First-principles data

We ran HSE06 on B6P5As (Cm) (remark: doubtful: it includes the strain energy of another functional's geometry) and found that its E_form is -0.42 eV atom⁻¹.
We ran PET-OMat-S (machine-learned potential) on rhombohedral Sc4NiPt2Au (R-3m) and found that its E_form is -0.94 eV atom⁻¹.